Calculated properties

We ran r2SCAN+rVV10 on BaPdSnBi (space group Cmcm) and found that its 5p-projected electron count per Ba site in the occupied bands is 6.0, its EF-referenced center of mass of the occupied Ba 5p partial DOS is -13.85 eV, its 4d-projected electron count per Pd site in the occupied bands is 9.4, its EF-referenced center of mass of the occupied Pd 4d partial DOS is -3.37 eV, its 5s-projected electron count per Sn site in the occupied bands is 1.5 and its EF-referenced center of mass of the occupied Sn 5s partial DOS is -7.39 eV.
When the lanthanum molybdenum oxide La6MoO12 (space group R-3, No. 148) is calculated with r2SCAN meta-GGA, the 5d-projected electron count per La site in the occupied bands is 1.1, the centre of gravity of the occupied La 5d states with respect to the top of the valence band is -1.83 eV, the 4f-projected electron count per La site in the occupied bands is 0.2, the centre of gravity of the occupied La 4f states with respect to the top of the valence band is -0.88 eV, the 4d-projected electron count per Mo site in the occupied bands is 3.3 and the centre of gravity of the occupied Mo 4d states with respect to the top of the valence band is -3.91 eV.
When Ba6TeSe2S3 (space group C2/m) is calculated with r2SCAN+rVV10, the 4p-projected electron count per Se site in the occupied bands is 5.5, the centre of gravity of the occupied Se 4p states with respect to the top of the valence band is -0.99 eV, the 3p-projected electron count per S site in the occupied bands is 5.5 and the centre of gravity of the occupied S 3p states with respect to the top of the valence band is -1.30 eV.
We ran r2SCAN meta-GGA on the barium cerium tin oxide Ba2CeSnO6 (space group Fm-3m, No. 225) and found that its 5s-projected electron count per Sn site in the occupied bands is 0.7, its centre of gravity of the occupied Sn 5s states with respect to the top of the valence band is -5.60 eV, its 5p-projected electron count per Sn site in the occupied bands is 0.9, its centre of gravity of the occupied Sn 5p states with respect to the top of the valence band is -3.09 eV, its 2p-projected electron count per O site in the occupied bands is 5.0 and its centre of gravity of the occupied O 2p states with respect to the top of the valence band is -1.43 eV.
When the calcium gold germanide Ca2Au2Ge (space group C2/c, No. 15) is calculated with r2SCAN meta-GGA, the 5d-projected electron count per Au site in the occupied bands is 9.8, the EF-referenced center of mass of the occupied Au 5d partial DOS is -5.09 eV, the 4s-projected electron count per Ge site in the occupied bands is 1.7, the EF-referenced center of mass of the occupied Ge 4s partial DOS is -8.46 eV, the 4p-projected electron count per Ge site in the occupied bands is 3.8 and the EF-referenced center of mass of the occupied Ge 4p partial DOS is -2.60 eV.
We ran r2SCAN meta-GGA on V (space group P63/mmc, No. 194) and found that its 3d-projected electron count per V site in the occupied bands is 4.0 and its EF-referenced center of mass of the occupied V 3d partial DOS is -1.28 eV.
We ran r2SCAN meta-GGA on the cesium europium fluoride Cs3EuF7 (space group Cm, No. 8) and found that its 5p-projected electron count per Cs site in the occupied bands is 5.9, its centre of gravity of the occupied Cs 5p states with respect to the top of the valence band is -4.82 eV, its 5d-projected electron count per Eu site in the occupied bands is 1.1, its centre of gravity of the occupied Eu 5d states with respect to the top of the valence band is -2.01 eV, its 4f-projected electron count per Eu site in the occupied bands is 5.9 and its centre of gravity of the occupied Eu 4f states with respect to the top of the valence band is -1.62 eV.
When LaNi5Al7 (space group Imm2) is calculated with r2SCAN meta-GGA, the 5d-projected electron count per La site in the occupied bands is 2.8, the EF-referenced center of mass of the occupied La 5d partial DOS is -2.62 eV, the 4f-projected electron count per La site in the occupied bands is 0.2, the EF-referenced center of mass of the occupied La 4f partial DOS is -1.91 eV, the 3d-projected electron count per Ni site in the occupied bands is 8.9 and the EF-referenced center of mass of the occupied Ni 3d partial DOS is -2.01 eV.
When Ga3O3N (space group R-3m) is calculated with r2SCAN meta-GGA, the 2p-projected electron count per N site in the occupied bands is 4.3 and the centre of gravity of the occupied N 2p states with respect to the top of the valence band is -2.09 eV.
When the barium strontium osmium oxide Ba2SrOsO6 (space group I4/m, No. 87) is calculated with r2SCAN meta-GGA, the 5p-projected electron count per Ba site in the occupied bands is 5.9, the EF-referenced center of mass of the occupied Ba 5p partial DOS is -12.27 eV, the 5d-projected electron count per Os site in the occupied bands is 4.9, the EF-referenced center of mass of the occupied Os 5d partial DOS is -5.27 eV, the 2p-projected electron count per O site in the occupied bands is 5.0 and the EF-referenced center of mass of the occupied O 2p partial DOS is -3.25 eV.
When the magnesium iridium silicide MgIr2Si (space group Cmcm, No. 63) is calculated with r2SCAN meta-GGA, the 5d-projected electron count per Ir site in the occupied bands is 8.3, the EF-referenced center of mass of the occupied Ir 5d partial DOS is -3.30 eV, the 3p-projected electron count per Si site in the occupied bands is 2.9 and the EF-referenced center of mass of the occupied Si 3p partial DOS is -5.24 eV.
When C6H8AgBrN2 (space group P21/c, No. 14) is calculated with r2SCAN+rVV10, the 4d-projected electron count per Ag site in the occupied bands is 9.9, the centre of gravity of the occupied Ag 4d states with respect to the top of the valence band is -1.96 eV, the 2p-projected electron count per C site in the occupied bands is 2.8, the centre of gravity of the occupied C 2p states with respect to the top of the valence band is -5.71 eV, the 2p-projected electron count per N site in the occupied bands is 3.8 and the centre of gravity of the occupied N 2p states with respect to the top of the valence band is -5.26 eV.
We ran r2SCAN meta-GGA on CsNpO4 (space group P4/mmm) and found that its 2p-projected electron count per O site in the occupied bands is 4.4 and its centre of gravity of the occupied O 2p states with respect to the top of the valence band is -2.51 eV.
We ran r2SCAN meta-GGA on Gd2Sc2Ge2C (space group I4/mmm) and found that its 4p-projected electron count per Ge site in the occupied bands is 3.3, its EF-referenced center of mass of the occupied Ge 4p partial DOS is -2.05 eV, its 2p-projected electron count per C site in the occupied bands is 3.4 and its EF-referenced center of mass of the occupied C 2p partial DOS is -2.59 eV.
When Na3BaSr2Sb2As (space group Amm2, No. 38) is calculated with r2SCAN+rVV10, the 5p-projected electron count per Ba site in the occupied bands is 6.0, the centre of gravity of the occupied Ba 5p states with respect to the top of the valence band is -13.34 eV, the 5s-projected electron count per Sb site in the occupied bands is 1.8, the centre of gravity of the occupied Sb 5s states with respect to the top of the valence band is -7.92 eV, the 5p-projected electron count per Sb site in the occupied bands is 4.9 and the centre of gravity of the occupied Sb 5p states with respect to the top of the valence band is -1.04 eV.
We ran r2SCAN+U on the chromium hafnium titanium oxide CrHfTiO6 (space group P42nm, No. 102) and found that its 3d-projected electron count per Cr site in the occupied bands is 3.9, its centre of gravity of the occupied Cr 3d states with respect to the top of the valence band is -3.13 eV, its 5d-projected electron count per Hf site in the occupied bands is 1.6, its centre of gravity of the occupied Hf 5d states with respect to the top of the valence band is -3.90 eV, its 3d-projected electron count per Ti site in the occupied bands is 1.8 and its centre of gravity of the occupied Ti 3d states with respect to the top of the valence band is -3.75 eV.
We ran r2SCAN meta-GGA on Sc6Sb3AsSe2 (space group C2/m, No. 12) and found that its 4s-projected electron count per As site in the occupied bands is 1.6, its EF-referenced center of mass of the occupied As 4s partial DOS is -11.67 eV, its 4p-projected electron count per As site in the occupied bands is 4.1, its EF-referenced center of mass of the occupied As 4p partial DOS is -3.46 eV, its 4p-projected electron count per Se site in the occupied bands is 4.8 and its EF-referenced center of mass of the occupied Se 4p partial DOS is -4.91 eV.
We ran r2SCAN meta-GGA on CuZn5Ga (space group C2/c) and found that its 4p-projected electron count per Ga site in the occupied bands is 3.0 and its EF-referenced center of mass of the occupied Ga 4p partial DOS is -3.89 eV.
We ran r2SCAN meta-GGA on Nb2Te2S (space group P21/m, No. 11) and found that its 4d-projected electron count per Nb site in the occupied bands is 4.3, its EF-referenced center of mass of the occupied Nb 4d partial DOS is -2.57 eV, its 5s-projected electron count per Te site in the occupied bands is 1.7, its EF-referenced center of mass of the occupied Te 5s partial DOS is -11.71 eV, its 5p-projected electron count per Te site in the occupied bands is 4.2 and its EF-referenced center of mass of the occupied Te 5p partial DOS is -3.41 eV.
When the potassium manganese sulfide K6MnS4 (space group P63mc, No. 186) is calculated with r2SCAN+rVV10, the 3p-projected electron count per K site in the occupied bands is 6.0, the centre of gravity of the occupied K 3p states with respect to the top of the valence band is -13.81 eV, the 3d-projected electron count per Mn site in the occupied bands is 5.4, the centre of gravity of the occupied Mn 3d states with respect to the top of the valence band is -2.06 eV, the 3p-projected electron count per S site in the occupied bands is 5.4 and the centre of gravity of the occupied S 3p states with respect to the top of the valence band is -1.51 eV.
When CuNiRhO4 (space group Imma) is calculated with r2SCAN+U, the 3d-projected electron count per Cu site in the occupied bands is 9.3, the EF-referenced center of mass of the occupied Cu 3d partial DOS is -3.47 eV, the 3d-projected electron count per Ni site in the occupied bands is 8.2, the EF-referenced center of mass of the occupied Ni 3d partial DOS is -3.38 eV, the 4d-projected electron count per Rh site in the occupied bands is 7.0 and the EF-referenced center of mass of the occupied Rh 4d partial DOS is -3.15 eV.
When Ba2MgPt4In3 (space group P-4m2) is calculated with r2SCAN meta-GGA, the 5p-projected electron count per Ba site in the occupied bands is 6.0, the EF-referenced center of mass of the occupied Ba 5p partial DOS is -13.61 eV, the 5d-projected electron count per Pt site in the occupied bands is 9.3, the EF-referenced center of mass of the occupied Pt 5d partial DOS is -2.95 eV, the 5s-projected electron count per In site in the occupied bands is 1.4 and the EF-referenced center of mass of the occupied In 5s partial DOS is -5.76 eV.
When kesterite Ag2ZnSnS4 is calculated with r2SCAN meta-GGA, the 4d-projected electron count per Ag site in the occupied bands is 9.8, the centre of gravity of the occupied Ag 4d states with respect to the top of the valence band is -2.96 eV, the 3d-projected electron count per Zn site in the occupied bands is 10, the centre of gravity of the occupied Zn 3d states with respect to the top of the valence band is -6.65 eV, the 5s-projected electron count per Sn site in the occupied bands is 1.2 and the centre of gravity of the occupied Sn 5s states with respect to the top of the valence band is -8.84 eV.
When Ba2Pt6CuSi (space group R-3m) is calculated with r2SCAN meta-GGA, the 5p-projected electron count per Ba site in the occupied bands is 6.0, the EF-referenced center of mass of the occupied Ba 5p partial DOS is -13.22 eV, the 5d-projected electron count per Pt site in the occupied bands is 9.2, the EF-referenced center of mass of the occupied Pt 5d partial DOS is -2.91 eV, the 3d-projected electron count per Cu site in the occupied bands is 9.7 and the EF-referenced center of mass of the occupied Cu 3d partial DOS is -2.99 eV.